Calculated properties

Calculations on rhombohedral titanium indium oxide Ti$_{3}$InO$_{6}$ (#146) with GGA-PBEsol yield a formation enthalpy of -2.57 eV atom⁻¹.

With GGA-PBE, we obtain for a sheet of trigonal As1 Br1 Pt1 (#156) (2 layers) (remark: doubtful) an ionization potential of 5.50 eV.